| crystal | symmetry | system | theory | remark | result |
|---|---|---|---|---|---|
| AbA-CbC-stacked antiparallel bilayer with MoSe$_2$ on top of WSe$_2$ | - | bottom-to-top site notation, anions capitalized, strained to a shared in-plane lattice, under an external field D/ε0 along the layer normal, positive from bottom to top, ions frozen | rev-vdW-DF2 | not checked against measurements | α$_⊥$/(ε_0A) (electronic polarizability normalized by area A, slope of potential step vs. field) 11.37 angstrom |
| Co(0001) with adsorbed CH$_3$CHCH$_2$ | - | - | optB88-vdW//rev-vdW-DF2 | the same calculation in rev-vdW-DF2 missed its lab check on binding energies | harmonic ΔG$_{ads}$ at 200 °C, 10 Pa 0.22 eV; harmonic ΔG$_{ads}$ at 300 °C, 10 Pa 0.49 eV; harmonic ΔG$_{ads}$ at 400 °C, 10 Pa 0.75 eV |
| gas-phase reaction Al(C2H5)2(acac) → Al(C2H5)(acac) + C2H5 | - | acac: acetylacetonate | a collision-limit estimate on ωB97M-V//PBE0-D3(BJ) with Lindemann falloff | not checked against measurements | decadic logarithm of the maximum rate coefficient in s⁻¹ at 300 °C in 100 Pa of N$_2$ -8.1 |
| α-cristobalite SiO$_2$(101) surface with 4.9 F atoms per nm² | - | C atom (bonded to 3 H and N; one of 2 alike) of intact adsorbed HNMe2, adsorption density 0.61 nm⁻² | r²SCAN on r²SCAN+rVV10 geometries | - | ground-state partial charge on C from Bader analysis 0.31 e; Bader charge on C in the core-hole state, including the charge of the hole -0.81 e; Bader electrons gained by the adsorbate upon core-hole creation (overestimates the charge transfer) 0.09; peak-to-peak variation of the initial-state carbon 1s shift among like atoms 0.14 eV |
| amorphous In-Zn oxide (In:Zn = 5:1) | - | O atom (bonded to 2 In and 1 Zn at 1.93 to 2.09 Å), defect-free, quenched sample 2 | r2SCAN meta-GGA | such values missed their lab check; a learned potential made the glass | ¹⁷O quadrupole coupling C_Q (eQV_zz/h) 4.78 MHz; η (EFG) 0.81 |
| the gas-phase abstraction Ru(dmpd)2 + OH → Ru(CH3C(CH2)CHC(CH2)CH2)(dmpd) + H2O | - | dmpd: 2,4-dimethylpentadienyl | r²SCAN-D4//ωB97X-D3(BJ) | the same calculation in ωB97M-V missed its lab check on transition metals' reaction enthalpies | molar reaction enthalpy Δ$_r$H at T = 298 K -94.3 kJ mol⁻¹ |
| Rh3Se8 | R-3 | r2SCAN structure | r²SCAN + Boltzmann transport with a constant mean free path | not checked against measurements | transverse ordinary magnetoresistance Δρ/ρ$_0$ (three-axis mean, B × mean free path = 100 T·nm) 0.63 %; transverse ordinary magnetoresistance Δρ/ρ$_0$ (three-axis mean, B × mean free path = 1000 T·nm) 31 %; orbital contribution to the longitudinal magnetoresistance at Bλ = 100 T nm, averaged over x, y and z 0.42 %; orbital contribution to the longitudinal magnetoresistance at Bλ = 1000 T nm, averaged over x, y and z 12 % |
| (2×1) phase of Cl-covered Si(001) | - | reaction SiH4(g) + Cl* → SiH3* + HCl(g) (exchange with a surface group; the two bonds swap partners) at a surface Si atom, 2.36 nm² surface cell | ωB97M-V//r²SCAN+rVV10 | not checked against measurements; other bonds change too | reaction energy from separated reactants to separated products 0.60 eV; reaction energy from separated reactants to adsorbed products, before desorption 0.67 eV |
| rutile SnO$_2$ | - | substitutional Al on the Sn site (AlSn), charge -1, atom: O with 1 Al at 1.95 Å and 2 Sn at 2.04 to 2.06 Å, 2.0 Å from the defect | HSE06 ΔSCF on r²SCAN geometries | such values missed their lab check | binding-energy shift of the O 1s photoemission peak from its position in the defect-free material -0.75 eV |
| NbAs | I41md | free-standing 0.59 nm thick (001) film, 4 atomic layers, unlike faces with the top one Nb-terminated, with 8.3 O atoms/nm² adsorbed in an ordered layer on the top face | PBEsol on rescaled r²SCAN geometries | - | density of states at the Fermi energy per conductor atom 0.382 states/(eV atom) |
| Ge(100)-(2×1), with one Cl on each dimer atom | - | etch step (*Ge)2(*GeCl)GeCl + H(g) → (*Ge)2GeHCl + *GeCl• (H• breaking the Ge-Ge dimer bond), 1.28 nm² cell | RPBE//r²SCAN+rVV10 | not checked against measurements; the radical is already chemically bound | adsorption energy of the reactant in the initial state, negative when bound -0.37 eV |
| SiCl3I adsorbed on Si-terminated NbSi2(10-12) | - | - | rev-vdW-DF2 | - | shortest I–Nb bond length between adsorbate and surface 3.03 angstrom; r$_{max}$(Cl–Si), adsorbate-internal bonds 2.05 angstrom; length of the Si–I bond in the adsorbed state 2.54 angstrom |